the gas-phase dissociative electron attachment e⁻ + AsHBr2 → AsBr2⁻ + H
functional: ωB97M-V//ωB97X-D3(BJ)
remark: not checked against measurements; a ground state's spin is unsure
0 K thermochemical threshold energy: 0.82 eV

the gas-phase dissociative ionization e⁻ + Sn(CH2Ph)Cl3 → SnCl3⁺ + CH2Ph + 2 e⁻
functional: B2GP-PLYP-D3(BJ)//ωB97X-D3(BJ)
remark: not checked against measurements; spin-contaminated
0 K thermochemical threshold energy: 11.27 eV

reaction CoF(CO)(g) + e⁻ → CoF⁻(g) + CO(g)
functional: r²SCAN-D4//ωB97X-D3(BJ)
remark: not checked against measurements
0 K thermochemical threshold energy: 0.94 eV

gas-phase dissociative electron attachment e⁻ + Mg(thd)2 → Mg(thd) + thd⁻, thd: 2,2,6,6-tetramethyl-3,5-heptanedionato
functional: B2GP-PLYP-D3(BJ)//ωB97X-D3(BJ)
remark: not checked against measurements
0 K thermochemical threshold energy: 2.76 eV

gas-phase reaction e + POCl₂ → PCl₂ + O⁺ + 2e
functional: CCSD(T)//ωB97X-D3(BJ)
remark: not checked against measurements
0 K thermochemical threshold energy: 18.30 eV

reaction TaCl(OH)(g) + e⁻ → TaCl⁻(g) + OH(g)
functional: ωB97M-V//ωB97X-D3(BJ)
remark: not checked against measurements; includes a large, rough spin-orbit shift; a ground state's spin is unsure
0 K thermochemical threshold energy: 4.29 eV

gas-phase reaction e + Fe(CO)₅ → CO⁺ + Fe(CO)₄ + 2e
functional: r²SCAN-D4//ωB97X-D3(BJ)
remark: the double hybrid and the other functionals disagree; a ground state's spin is unsure
0 K thermochemical threshold energy: 15.70 eV

the gas-phase dissociative ionization e⁻ + Al(OH) → Al⁺ + OH + 2 e⁻
functional: PBE0-D3(BJ)//ωB97X-D3(BJ)
remark: not checked against measurements
0 K thermochemical threshold energy: 11.48 eV

gas-phase dissociative electron attachment e⁻ + AlMe(NH3) → Al(NH3) + CH3⁻
functional: CCSD(T)//ωB97X-D3(BJ)
remark: not checked against measurements; a structure keeps a stray imaginary mode
0 K thermochemical threshold energy: 2.91 eV

EI fragmentation pathway LaCl + e⁻ → La⁺ + Cl + 2e⁻ (gas phase)
functional: ωB97M-V//ωB97X-D3(BJ)
remark: not checked against measurements; a ground state's spin is unsure; spin-contaminated; an atom's spin-orbit lowering may be too small
0 K thermochemical threshold energy: 10.61 eV

gas-phase ion-pair formation e⁻ + GaMe(iPr) → GaMe⁺ + iPr⁻ + e⁻
functional: B2GP-PLYP-D3(BJ)//ωB97X-D3(BJ)
remark: not checked against measurements
0 K thermochemical threshold energy: 9.14 eV

gas-phase dissociative ionization e⁻ + HNMe2 → NHMe⁺ (rearranged) + CH3 + 2 e⁻, parent molecule: dimethylamine
functional: r²SCAN-D4//ωB97X-D3(BJ)
0 K thermochemical threshold energy: 9.25 eV

electron-impact fragmentation of GaH(PH₃) gas into the anion GaH⁻ and the cation PH₃⁺
functional: ωB97M-V//ωB97X-D3(BJ)
remark: not checked against measurements
0 K thermochemical threshold energy: 9.98 eV

gas-phase dissociative ionization e⁻ + BHMeCl → BHMe⁺ + Cl + 2 e⁻
functional: r²SCAN-D4//ωB97X-D3(BJ)
remark: not checked against measurements
0 K thermochemical threshold energy: 12.37 eV

the gas-phase dissociative ionization e⁻ + In(OSiH3) → In⁺ + SiH3O + 2 e⁻
functional: ωB97M-V//ωB97X-D3(BJ)
remark: not checked against measurements
0 K thermochemical threshold energy: 10.14 eV

Mo(CO)⁺ + PH₃ + 2e⁻ channel in electron ionization of gas-phase Mo(CO)(PH₃)
functional: B2GP-PLYP-D3(BJ)//ωB97X-D3(BJ)
remark: not checked against measurements; a ground state's spin is unsure; the neutral has a lower form
0 K thermochemical threshold energy: 7.73 eV

gas-phase dissociative ionization e⁻ + InMe2(O2CH) → InMe2⁺ + O2CH + 2 e⁻
functional: r²SCAN-D4//ωB97X-D3(BJ)
remark: not checked against measurements
0 K thermochemical threshold energy: 10.27 eV

gas-phase dissociative ionization e⁻ + BMe2(NHMe) → BMe(NHMe)⁺ + CH3 + 2 e⁻
functional: PBE0-D3(BJ)//ωB97X-D3(BJ)
remark: not checked against measurements
0 K thermochemical threshold energy: 10.22 eV

gas-phase EI fragmentation OsBr₂ + e⁻ → [OsBr]⁺ + Br + 2e⁻
functional: PBE0-D3(BJ)//ωB97X-D3(BJ)
remark: not checked against measurements; includes a large, rough spin-orbit shift
0 K thermochemical threshold energy: 11.90 eV

GaCl₂⁺ + OH + 2e⁻ channel in electron ionization of gas-phase GaCl₂(OH)
functional: r²SCAN-D4//ωB97X-D3(BJ)
remark: not checked against measurements
0 K thermochemical threshold energy: 12.35 eV

gas-phase reaction e + SiCl(OH) → Si(OH) + Cl⁺ + 2e
functional: CCSD(T)//ωB97X-D3(BJ)
remark: not checked against measurements
0 K thermochemical threshold energy: 17.51 eV

the gas-phase ion-pair formation e⁻ + Si(OMe)3(OPh) → Si(OMe)3⁺ + OPh⁻ + e⁻
functional: B2GP-PLYP-D3(BJ)//ωB97X-D3(BJ)
remark: not checked against measurements
0 K thermochemical threshold energy: 8.32 eV

gas-phase dissociative electron attachment e⁻ + Ir(C5Me5) → Ir⁻ + C5Me5
functional: B2GP-PLYP-D3(BJ)//ωB97X-D3(BJ)
remark: not checked against measurements; a ground state's spin is unsure
0 K thermochemical threshold energy: 1.87 eV

gas-phase dissociative ionization e⁻ + Te(SiMe3)F → TeF + SiMe3⁺ + 2 e⁻
functional: B2GP-PLYP-D3(BJ)//ωB97X-D3(BJ)
remark: not checked against measurements
0 K thermochemical threshold energy: 9.01 eV